Computed values

Calculations on Sc6ZnBi2(10-10) (P-62m, #189) (20.2 Å film) with r2SCAN meta-GGA yield a mean distance to the nearest neighbour of 2.900 Å, a distance between the film's outermost nuclei of 18.25 Å and a shortest distance between two atoms of 2.730 Å.